Computed values

rhombohedral thallium bismuth selenide TlBiSe₂ in R-3m, neutral missing Se atom; r²SCAN; change of the net moment by a vacancy: 0.00 μB
tetragonal La-Pt-Zn compound LaPt₂Zn₉ in I4₁/amd; r²SCAN; net magnetic moment: 0.00 μB/atom